[the study of a defect in HSE06 (with r²SCAN+rVV10's lattice and size correction)] Na3InGa2O6 (C2/m, monoclinic), point defect H_i: interstitial hydrogen's donor level below the conduction-band bottom, by HSE06 = 0.33 eV, defect's acceptor level by HSE06, above the valence-band top = 4.14 eV, defect's deepest level by HSE06, from the nearer band edge = 0.33 eV, formation energy of interstitial H⁺ at the valence-band top, from H2 gas, by HSE06 = -1.42 eV